Computed values

We ran r²SCAN on NbCoB4 (P6/mmm) and found that its L* is 77, its a* is 3, its yellowness (b*) is -2 and its chroma (C*_ab) is 4. When AgSnSb2Te4 (P2/m) is calculated with r2SCAN+rVV10, the barycentre of the filled part of the Sb 5s band referenced to the Fermi energy is -9.41 eV, the Sb 5p PDOS per atom integrated over occupied states is 2.9, the barycentre of the filled part of the Sb 5p band referenced to the Fermi energy is -3.98 eV, the Te 5s PDOS per atom integrated over occupied states is 1.8, the barycentre of the filled part of the Te 5s band referenced to the Fermi energy is -11.95 eV and the Te 5p PDOS per atom integrated over occupied states is 4.3. When Y3Pt2 (P4/mbm) is calculated with r²SCAN, the E_form is -1.11 eV/atom. When Ca2In4Sn3 (C2/m) is calculated with r²SCAN, the imaginary part of the dielectric constant due to interband transitions at 3 eV is 9.4 and the imaginary part of the dielectric constant due to interband transitions at 5 eV is 3.8.